First-principles data

Cd0.375Zn0.625Te/Zn0.75Hg0.25Te heterojunction grown on Zn0.75Cd0.25Te(001) by HSE06 with spin–orbit coupling -> electron barrier from the first layer into the second -0.216 eV, hole barrier from the first layer into the second -0.127 eV, calculated first layer's gap 1.62 eV, calculated second layer's gap 1.28 eV
I4/mmm In(001) on P63/m Nb3S4(10-10) by r2SCAN+rVV10 -> work of separation 1.31 J/m², shortest distance across 2.99 Å, contact potential 0.389 eV